With r2SCAN, we obtain for Mg2IrZn3 [R-3m] a resistivity times mean free path along worst axis of 16.6 ×10⁻¹⁶ Ω m².
Calculations on ScGaSi [C2/m] with r2SCAN yield a resistivity times mean free path along worst axis of 28.2 ×10⁻¹⁶ Ω m².
Calculations on La<sub>2</sub>AgAu<sub>4</sub>Si<sub>3</sub> [P-4m2] with r2SCAN yield a resistivity times mean free path along worst axis of 25.6 ×10⁻¹⁶ Ω m².
Calculations on CaMg<sub>3</sub>Cu<sub>2</sub> [P6/mmm] with r2SCAN yield a resistivity times mean free path along worst axis of 16.1 ×10⁻¹⁶ Ω m².
With r2SCAN, we obtain for CaNi<sub>3</sub>PtB [P6/mmm] a resistivity times mean free path along worst axis of 22.7 ×10⁻¹⁶ Ω m².
With r2SCAN, we obtain for Y<sub>4</sub>ZnIn [P4/mmm] a resistivity times mean free path along worst axis of 141 ×10⁻¹⁶ Ω m².
Calculations on UCu2Ge2 [I4/mmm] with r2SCAN yield a resistivity times mean free path along worst axis of 30.7 ×10⁻¹⁶ Ω m².
With r2SCAN, we obtain for MnNi<sub>4</sub>Ge [C2/m] a resistivity times mean free path along worst axis of 29.3 ×10⁻¹⁶ Ω m².